{"compound": "SnGeSiO6", "space_group": "P312", "system": "neutral O interstitial, 27-atom cell, from the pure elements", "method": "BLYP+D3(BJ)", "remark": "doubtful: it includes the strain energy of another functional's geometry", "E_f [eV]": 4.39}